| crystal | system | functional | result |
|---|---|---|---|
| Ge(110) surface with each topmost Ge atom bonded to one H atom | etch step (*Ge)(*GeH)2Ge(CH3) + HF(g) → (*Ge)(*GeH)GeF(CH3) + *GeH2 (HF breaking the Ge-Ge chain bond), 1.36 nm² cell | r²SCAN+rVV10 | dipole change Δμ per cell along the outward surface normal (TS minus starting surface) -0.04 e Å; TS Hirshfeld charge (reacting F atom) -0.29 e; TS Hirshfeld charge (reacting H atom) -0.03 e; change in the slab's outward dipole per simulation cell from the unreacted surface to the products before desorption -0.05 e Å |
| bare α-quartz SiO2(0001), closed by siloxane bridges | reaction GaMe3 → GaMe2* + Me* (dissociative adsorption), 1.44 nm² cell | r²SCAN+rVV10 | outward dipole change Δμ per cell (TS − initial surface) 0.66 e Å |